{"compound": "Cd5ZnTe6", "space_group": "P3m1", "method": "PBEsol", "calculated E_gap [eV]": 0.6}
{"compound": "BiAgSrBa", "space_group": "F-43m, No. 216", "method": "r2SCAN", "lowest Γ-point phonon frequency excluding acoustic modes (imaginary reported as negative) [cm-1]": 52.66}